Computed values

| compound | space group | case | measured | theory | electron affinity [eV] |
|---|---|---|---|---|---|
| lead(II) selenide | Cmcm | isolated sheet, 1-layer-thick film | PbSe (Fm-3m): electron affinity 4.2 eV | HSE06@PBE | 3.06 |